Calculated properties

scalar-relativistic CCSD(T) run on neutral Mo atom interacting with a neutral Cs atom in vacuum, lowest electronic state found, relative to the separate atoms (remark: not checked against measurements; less sure, as one determinant describes the pair poorly) finished: E_int at R = 2 Å = 5.421 eV, E_int at R = 2.4 Å = 1.072 eV, E_int at R = 2.6 Å = 0.286 eV, E_int at R = 2.8 Å = -0.204 eV, E_int at R = 3 Å = -0.511 eV
one-shot HSE06 on r2SCAN+rVV10 orbitals and geometries run on a free-standing (100) film of 6 cation layers cut from rutile (P42/mnm) SnO2, at -2% biaxial strain, bare (remark: this method missed its lab check; the k-mesh can miss a band edge) finished: average bulk-referenced IP of the two surfaces = 9.38 eV
PW6B95-D3(BJ)//ωB97X-D3(BJ) run on gas-phase reaction MoOCl4 + HOSiH2OSiH2OH → MoO(OSiH2OSiH2OH)Cl3 + HCl, path: proton relay through the neighboring OH; second reactant: a molecular model of a pair of neighbouring silanols; surface modeled: silica (remark: not checked against measurements; the direct proton transfer may be lower) finished: enthalpic barrier at 298 K from infinitely separated reactants along the singlet reaction path = 2.0 kJ/mol
transition-state theory on HSE06-D3(BJ)//r2SCAN+rVV10 run on amorphous Al2O3 surface with an OH density of 7.2 nm⁻², reaction [C6H4N3]* + Mo(CO)6 → [C6H4N3]Mo(CO)5* + CO at a full inhibitor layer of benzotriazole (bound by benzotriazole + OH* → C6H4N3* + H2O; 3.6 per nm²), 1.11 nm² cell, gas at 10 Pa (remark: not checked against measurements; one patch of a glass that a learned potential made; the slab has a lower form; with estimated vibrations) finished: Arrhenius activation energy at 250 °C, relative to the adsorbed state = 1.88 eV, log10 of the rate constant from the adsorbed state in s⁻¹ at 250 °C = -5.8, log k_b (base 10, backward reaction, s⁻¹) at 250 °C = 4.2, log10 of the fraction of impinging molecules that react at 250 °C = -17.1
RPBE run on S substituting for Ni at the metastable form of the coincidence interface of NiAl(110) with N-terminated wurtzite AlN(000-1), one solute atom per 0.93 nm², matched at 8:11 surface cells, rotated by 12.4°, AlN strained by 3.7% and -2.7% (remark: the same calculation in r2SCAN missed its lab check; an idealized interface, with no sites tried inside the AlN; the clean interface may be only metastable; a lower, rearranged form isn't counted; the conductor would break within itself first; the fracture surfaces are metastable; includes a transfer of charge that parted faces wouldn't have) finished: Δ(2γ_int) per solute atom in the Rice-Wang model, solute on the AlN fracture surface (negative = embrittling) = -1.64 eV
r2SCAN+rVV10 with HSE06 band edges run on AlSb (F-43m), Ta interstitial (remark: a lower state may be missing) finished: ZPL position for hole capture by a center of charge 0 = 1.06 eV, d_FC (hole capture, initial charge state 0) = 0.13 eV, ⟨ħω⟩ (h⁺ capture, initial q = 0) = 31 meV, lower bound on the Huang–Rhys factor S for hole capture in charge state 0 = 4.1, classical activation barrier to radiationless hole capture at a centre of charge 0 = 1.72 eV, emission linewidth at 300 K for hole capture by the 0 charge state = 0.20 eV
HSE06 on r2SCAN geometries run on low-density amorphous InGaZnO4 (5.24 g/cm³), Zn atom (bonded to 4 O; 3.34 Å from the defect) at an O vacancy (charge 0; the missing O was bonded to 2 In and 2 Zn; nearest metals In at 1.5 Å, Zn at 2.3 Å, In at 2.3 Å, Zn at 3.3 Å and Ga at 3.4 Å) (remark: such values missed their lab check; a learned potential made the glass; the sign means little, as η is near 1) finished: ⁶⁷Zn NQCC (C_Q) = -30.6 MHz
r2SCAN-D4//ωB97X-D3(BJ) run on dissociative attachment of a free electron to SiH2ClBr (gas phase, products SiH2Cl⁻ and Br) (remark: not checked against measurements) finished: thermodynamic threshold (T = 0 K) = 2.22 eV
r2SCAN on HSE06 geometries run on diamond cubic Si (Fd-3m), C-C pair (C_{Si}–C_{i}), charge 0, spin 1, about D2d symmetry, nucleus: Si with 1 C at 1.90 Å and 3 Si at 2.35 to 2.43 Å, 1.9 Å from the atom with the most spin, mean of 4 alike finished: atomic spin population (Voronoi partitioning) = 0.047 electrons
PBE0-D3(BJ) run on gaseous [Ga(NHMe)3]2 finished: molecular dipole moment = 0.70 D, orbital energy of the HOMO = -5.76 eV, calculated HOMO-LUMO energy gap = 5.39 eV, zero-point vibrational correction = 858.8 kJ/mol, standard entropy S° at 298 K = 677 J/(mol K), wavenumber of the strongest IR-active mode in the harmonic approximation = 3034 cm-1
optB88-vdW//r2SCAN+rVV10 run on amorphous Ta2O5 surface with an OH density of 4.7 nm⁻², reaction O-H* + SiMe2(NMe2)2 → O-SiMe2(NMe2)* + HNMe2 (SiMe2(NMe2)2 = bis(dimethylamino)dimethylsilane), 1.27 nm² cell (remark: r2SCAN+rVV10 missed its lab check on barriers; a lower path may exist; one patch of a glass that a learned potential made; the saddle may be that of another motion; the slab has a lower form) finished: activation energy from the adsorbed state = 0.41 eV, E_TS − E(separated reactants) = -1.10 eV
r2SCAN-D4//ωB97X-D3(BJ) run on gas-phase dissociative electron attachment e⁻ + Si(nPr)F3 → Si(nPr)F2 + F⁻ (remark: not checked against measurements) finished: thermodynamic threshold (T = 0 K) = 3.60 eV
ωB97M-V/SMD//B3LYP-D4 run on second intermediate in the aqueous cleavage of the Si-O bond of Si(OSiH3)(OH)2-OSiH3 (a cluster model of SiO2) by water (helped by acetic acid), 3 further explicit waters, etchant at 1 mol/L, associative path; at this point: adduct finished: Wiberg bond index (WBI) for the Si-O bond to the departing group = 0.53, q_IAO(central Si) = 1.86 e, IAO charge q(O) of the leaving atom = -1.01 e
RPBE run on a single Mo adatom on fcc Co(100) finished: energy change when the adatom swaps with a surface atom = -0.441 eV
r2SCAN+rVV10 run on hydroxylated (101) face of α-cristobalite SiO2 with 4.9 OH nm⁻² present as single silanols, band of the rock of CH2 bonded to C and Si (mixed with the antisymmetric Si-O stretch of O bonded to C and Si; the higher in wavenumber of 2 such; one mode per cell) at the reacting site after the step O-H* + Si(nPr)(OMe)3 → O-Si(nPr)(OMe)2* + MeOH, 1.6 nm² cell (remark: not checked against measurements; the product may have lower forms) finished: out-of-plane IR intensity per cell = 0.9 km/mol
HSE06 (partly with r2SCAN force constants) + T-matrix and Boltzmann transport run on zinc-blende AlAs (F-43m), Si on As's site, charge -1, no free-carrier scattering, 1e20 defects/cm³ (remark: the same calculation in r2SCAN missed its lab check on dopants that give free carriers) finished: lattice thermal conductivity at 300 K with defect scattering from the mass difference only = 64.9 W m-1 K-1
HSE06 on r2SCAN+rVV10 geometries run on antipolar orthorhombic (Pbca) ZrO2 with Gd on 12.5% of the cation sites and compensating vacancies on 3.12% of the O sites, stress-free, one quasi-random Zr28Gd4O62 cell (remark: not checked against measurements; 4f levels left out) finished: calculated band gap E_g (counting any defect levels) = 5.20 eV
LDA on rescaled PBEsol geometries run on MoSi2, crystal surface cut parallel to the (2 1 -1) plane, C11b structure, unreconstructed, vicinal to (110), lowest-energy edge termination in PBEsol at midway chemical potentials, whose least coordinated atom is Si with 5 neighbours, stoichiometric (remark: not checked against measurements) finished: surface formation energy = 2.66 J/m^2
r2SCAN meta-GGA run on HfSiO4 (I41/amd), diffusion of O-site Cl via O vacancies, path: the lowest for long-range travel, charge +3 (remark: not checked against measurements) finished: diffusion energy barrier = 3.26 eV
LC-ωPBE-D3(BJ)/SMD//B3LYP-D4 run on hydrolysis of the Si–O bond in the SiO2 cluster model Si(OSiH3)(OH)F-OSiH3 by H2O in aqueous solution, 3 further explicit waters, in pure water, associative path (remark: this method missed its lab check) finished: G(product complex) − G(separated reactants) at 25 °C = 20.9 kJ/mol
rev-vdW-DF2 run on SiCl3CH3 adsorbed on the Mo (110) facet finished: d(Cl_ads–Mo_surf), shortest = 2.71 Å, carbon–hydrogen bond length in the adsorbate = 1.10 Å, carbon–silicon bond length in the adsorbate = 1.84 Å, longest intra-adsorbate Si-Cl bond length = 2.10 Å
transition-state theory on RPBE with PBEsol's prefactor run on isolated Al adatom on Al(111) with 0.25 ML of Co substituted into the surface layer (remark: not checked against measurements; the adatom is partly embedded, or the surface buckles under it; probably depends on the cell's size; the clean slab's structure differs between functionals; the added element's arrangement is assumed) finished: hop frequency per pathway in the second easiest direction at 25 °C = 7.6e-11 s⁻¹, hop frequency per pathway in the second easiest direction at 100 °C = 3.1e-06 s⁻¹, hop frequency per pathway in the second easiest direction at 250 °C = 0.56 s⁻¹, hop frequency per pathway in the second easiest direction at 400 °C = 460 s⁻¹
DFT (PBEsol) run on H at the coincidence-site interface formed by joining Cu(111) to Ru(0001), one solute atom per 0.72 nm², matched at 13:12 surface cells, rotated by 16.1°, Ru strained by -2.7% and -2.7% (remark: the same calculation in r2SCAN missed its lab check; an idealized interface, with no sites tried inside the Ru; the conductor would break within itself first) finished: solute-induced change in the work of separation per solute atom in the Rice-Wang model, solute on the Ru side after fracture (negative = embrittling) = -0.65 eV
ωB97M-V/SMD//B3LYP-D4 run on aqueous cleavage of the Si-O bond of Si(OH)2-O in the ring Si(OH)2O(Si(OH)2O)3 (a cluster model of SiO2) by OH⁻, 3 further explicit waters, etchant at 1 mol/L, associative path (remark: this method missed its lab check) finished: reactant complex (RC) electronic energy relative to infinitely separated reactants = -131.4 kJ/mol, electronic energy of the first transition state (Si–O bond formation with hydrogen transfer) with respect to the isolated reactants = -92.9 kJ/mol, electronic energy of INT (adduct) relative to infinitely separated reactants = -110.2 kJ/mol, electronic energy of TS2 (Si-O bond cleavage) relative to the separated reactants = -91.1 kJ/mol, electronic energy of the product complex relative to the isolated reactants = -117.5 kJ/mol
ωB97M-V/SMD//B3LYP-D4 run on wet-etch step in which aqueous HF2⁻ breaks the Si-O bond of the SiO2 cluster model Si(OH)F2-OSiH3, 4 further explicit waters, etchant at 1 mol/L, associative path (remark: this method missed its lab check) finished: contribution of the gas-phase electronic energy to Δ‡G at T = 25 °C = -8.8 kJ/mol, implicit solvation contribution to the free energy barrier at 25 °C = 44.5 kJ/mol, ΔZPE‡ at 25 °C = -2.2 kJ/mol, thermal correction to ΔH‡ at 25 °C (ZPE not included) = -1.0 kJ/mol, entropy term (-TΔS) of the free energy barrier at 25 °C = 0.3 kJ/mol
optB88-vdW//rev-vdW-DF2 run on HF* on the Si-terminated RhSi(011) surface (MnP structure type, axes b < a < c) (remark: the same calculation in rev-vdW-DF2 missed its lab check on binding energies) finished: harmonic free energy of adsorption at 10 Pa and 200 °C = 0.60 eV, harmonic free energy of adsorption at 10 Pa and 300 °C = 0.79 eV, harmonic free energy of adsorption at 10 Pa and 400 °C = 0.97 eV
DFT (PBEsol) run on perovskite SrTiO3 with 3 Sr replaced by Ba in a supercell of 4 formula units, lowest arrangement found, (110) film at +2% biaxial strain, space group Pm (remark: not checked against measurements; for one orientation of the dopants) finished: strain energy E_strain relative to the zero-stress cell = 38.8 meV per formula unit, mean in-plane stress (positive for tension) = 4.8 GPa
B2GP-PLYP-D3(BJ)//ωB97X-D3(BJ) run on gaseous Rh(CNMe), name: (methyl isocyanide)rhodium (remark: not checked against measurements; an electronic state is unsure) finished: anion VDE = 1.58 eV
rev-vdW-DF2//r2SCAN+rVV10 run on amorphous Si3N4 with surface concentrations [F] = 4.3 nm⁻² and [NH] = 4.3 nm⁻², etch step (*N)2SiF2 + CH3F(g) → (*N)SiF3 + *N(CH3) (CH3F breaking the Si-N back bond; once the site has reacted with 1 HF), at the Si that starts bonded to F at 1.58, F at 1.58, N at 1.72 and N at 1.74 Å, whose 1.72 Å bond breaks, 1.16 nm² cell (remark: r2SCAN+rVV10 missed its lab check on barriers; its edge-sharing tetrahedra may be unusually reactive; one patch of a glass that a learned potential made; one site of one small amorphous model; the surface is metastable, as it has a lower form) finished: activation barrier relative to the adsorbed reactants = 2.61 eV, relative TS energy (separated reactants = 0) = 2.25 eV, backward barrier = 3.16 eV, largest energy rise from any state to a later one on the reaction profile (overall barrier) = 2.61 eV
r2SCAN ΔSCF on HSE06 geometries run on Si(001)–SiO2 interface model 2, Si atom (bonded to 3 O at 1.62 to 1.64 Å and 1 Si at 2.43 Å; 1.3 Å from the defect's centre; 2.9 Å into the amorphous SiO2 from the interface) at an O vacancy (charge 0; 3.9 Å into the amorphous SiO2 from the interface) in a stack (remark: atoms' shifts narrowly missed their lab check; one small model of the interface; the frozen core made Si's shifts 12% too large in test molecules; includes this model's interface dipole) finished: Si 2p core-level shift relative to the mean binding energy inside defect-free Si = 3.41 eV
DD-RSH-CAM run on C (Fd-3m), Au on C's site finished: nearest-neighbour distance d_NN of Au (neighbour: C), charge -1 = 1.88 Å, Au displacement from the ideal lattice site, charge state -1 = 0.10 Å, nearest-neighbour distance d_NN of Au (neighbour: C), charge -2 = 1.91 Å, Au displacement from the ideal lattice site, charge state -2 = 0.06 Å
scalar-relativistic LDA run on neutral Se atom interacting with a neutral Rb atom in vacuum, lowest electronic state found, head-on collision, by centre-of-mass energy (remark: not checked against measurements) finished: closest-approach distance at 1000 eV = 0.618 Å, closest-approach distance at 3000 eV = 0.4338 Å